Simulation summary

Q: What does RPBE give for diffusion of O along the (10-12)[1-210] symmetric tilt GB in hcp Ti (remark: the same calculation in r2SCAN missed its lab check; not relaxed in its magnetic state)?
A: The E_segr vs the solute in its ground-state site in bulk Ti (<0 = bound) is -0.09 eV.